Calculated properties

compound	symmetry	case	theory	remark	generalized coordinate change ΔQ, charge states 0/-1 [amu^½ Å]	peak atomic displacement for the 0/-1 charge-state pair [angstrom]
diamond cubic Si	Fd-3m	B on Si's site next to In on Si's site, net spin 0 μB at charge 0 and 1 μB at charge -1	HSE06 hybrid DFT	the spin is unsure	1.97	0.17